Calculated properties

| Compound | Space group | Case | Theory | Density of states within about 0.2 eV of the Fermi level [states/eV per atom] | Mean Fermi velocity [10⁵ m/s] |
|---|---|---|---|---|---|
| VSe | P63/mmc, #194 | lattice fixed to that of VS | DFT-LDA | 0.616 | 4.036 |